DFT results

Compound  Symmetry  System  Theory  Remark  Result
ScNiAl₂  Cmcm  +2.4% uniaxial strain along [100]  N12  -  reflectance at 589 nm 55.09 %; refractive index at 589 nm 2.876; extinction coefficient at 589 nm 3.255; refractive index at 193 nm 1.062; extinction coefficient at 193 nm 2.420
Nb4Zn3  P6/mmm  -  r2SCAN  doubtful  density of states within about 0.2 eV of the Fermi level 0.551 states/eV per atom
Zn₂STe  R3m  -  rev-vdW-DF2  -  volume 25 Å³/atom
PbGeBr₄  P2/m  -  SCAN+rVV10  -  hole mass (harmonic mean over directions) 1.030 m_e; energy relative to the C2 structure 4.58 meV/atom
LuCu6N8  Fm-3m  on the lattice of LuCu6O8  SevenNet-l3i5 (machine-learned potential)  -  bulk modulus 143 GPa
Sc₃Au₂Zn₂Ge₂  Cm  -  r2SCAN  -  elastic Debye temperature 301.2 K
CoNi₅Si₃  I-4m2  -  HSE06  -  volume 12 Å³/atom
C₈H₁₀N₂  P2₁/c  -  rVV10  doubtful: the result may have an error that comes from the set-up or the analysis  mean electron effective mass 1.67 m_e